We ran rev-vdW-DF2 on H2 adsorbed on (111)-oriented NiSi with Ni/Si termination after predeposition of 2.6 Si atoms/nm² (in-plane cell area 1.16 nm²) and found that its q_Bader(ads) is -0.01 e, its adsorption-induced work function change is -0.01 eV and its highest unscaled harmonic adsorbate frequency ω_max is 4265 1/cm.
When La_In in zinc blende InP in F-43m, cubic (uncharged) is calculated with PBEsol (partly with r²SCAN force constants) + T-matrix and Boltzmann transport (remark: the same calculation in r2SCAN missed its lab check; from a small supercell, whose images affect the defect strongly), the threshold defect concentration (10% decrease in lattice thermal conductivity κ_lat, 300 K) is 9.8e+17 per cm³ and the threshold defect concentration (50% decrease in lattice thermal conductivity κ_lat, 300 K) is 2.4e+19 per cm³.
We ran PBEsol ΔSCF on r²SCAN+rVV10 geometries on an O atom (bonded to H and C, and to Co of the surface) of intact adsorbed iPrOH on bare Co(0001) slab (surface concentration Γ = 1.19 nm⁻²) (remark: not checked against measurements; the hole is probably overscreened in this small cell) and found that its core-level O 1s binding-energy shift (relative to O bonded to H and C in gaseous iPrOH, after adding the adsorbate-free surface's work function) is -0.72 eV.
We ran DFT (r2SCAN) on S bound to the Si vacancy in TiSi2 in Fddd, orthorhombic (S with 5 Ti and 7 Si neighbors, incl. vacancy formation, μ_S from H2S with H2 released, μ_Si from pure Si) (remark: not checked against measurements) and found that its dissolution energy neglecting zero-point vibrations is -0.02 eV and its heat of solution with zero-point correction is -0.11 eV.
We ran PW6B95-D3(BJ)//ωB97X-D3(BJ) on an intermediate of the gas-phase oxidative addition Ru(acac)2(CO) + SiH4 → RuH(SiH3)(acac)2(CO) (singlet, with both the old and the new bonds; acac: acetylacetonate) (remark: not checked against measurements) and found that its H_rel (298 K, separated reactants as zero) is -70.5 kJ/mol.
When the reaction acetone → C3H5O* + H* (by C-H scission) on Ru(0001) (clean surface) (A = 1.01 nm² per cell) is calculated with rev-vdW-DF2//r²SCAN+rVV10 (remark: r2SCAN+rVV10 missed its lab check on barriers), the activation energy Ea referenced to the adsorbed state is 0.40 eV and the ETS relative to the separated reactants is -0.66 eV.
When Na_i in θ-Al2O3 in C2/m, monoclinic (at the energy minimum of the migration path) is calculated with DFT (r2SCAN) (remark: a rival form or path lies close; not checked against measurements), the relaxation volume (charge state +1, electron reservoir at the VBM) is 11.9 Å3 and the trace of the relaxation volume tensor for q = +1, EF at the CBM is 19.1 Å3.
When a (001) SrTiO3/CaTiO3 perovskite SL (1 and 1 cation planes in turn, stress-free, space group Pmc21, pseudocubic axes a ≤ b, single domain at 0 K and fixed strain) is calculated with r²SCAN+rVV10 with PBEsol's Born charges and ε∞ (remark: this method missed its lab check; the cell is polar, so this may be a frozen ferroelectric's response; omits the quantum motion that keeps real SrTiO3 non-polar), the minimum eigenvalue of the total (electronic + ionic) dielectric tensor is 94.3, the median eigenvalue of the static permittivity tensor εs is 147 and the largest principal static dielectric constant is 358.
We ran DFT (r2SCAN) on a Ga atom (bonded to 4 O; 3.41 Å from the defect) at interstitial H (charge +1; as a hydroxyl; nearest metals Ga at 2.4 Å, Zn at 2.5 Å, Ga at 2.5 Å, Ga at 2.8 Å and In at 2.9 Å) in amorphous In-Ga-Zn oxide (In:Ga:Zn = 2:2:1) (remark: such values missed their lab check; a learned potential made the glass; includes a lasting rearrangement of the glass) and found that its ⁷¹Ga quadrupolar coupling constant C_Q is -14.4 MHz and its quadrupolar asymmetry is 0.57.
We ran ωB97M(2)//PBE0-D3(BJ) on the gas-phase reaction MgBr2 + NH3 → MgBr(NH2) + HBr (remark: not checked against measurements) and found that its ΔH(298 K) of reaction is 139.8 kJ/mol.
We ran r²SCAN+rVV10 on a free-standing (101) film of 8 cation layers cut from tetragonal (P42/nmc) ZrO2 (indexed on a 3.6 × 3.6 × 5.2 Å cell, with 4 H2O taken up on each face per 45 Å² cell) (remark: not checked against measurements) and found that its cation layer 1–2 spacing change vs. bulk (layer 1 at surface, avg. of both sides) is 1.1 %, its cation layer 2–3 spacing change vs. bulk (layer 1 at surface, avg. of both sides) is 0.5 %, its cation layer 3–4 spacing change vs. bulk (layer 1 at surface, avg. of both sides) is 0.2 % and its cation layer 4–5 spacing change vs. bulk (layer 1 at surface, avg. of both sides) is 0.3 %.
When P_O in monoclinic HfO2 in P21/c, monoclinic (O site, CN = 3 (Hf), d_avg = 2.08 Å, M = 1 μB (q = +2), 0 μB (q = +1), metastable at q = +1) is calculated with DD-r²SCAN (remark: it has rearranged away from the named sites; one charge is never the lowest (negative U); such values missed their lab check), the free-to-bound emission linewidth at 0 K (electron capture in charge state +2) is 0.51 eV.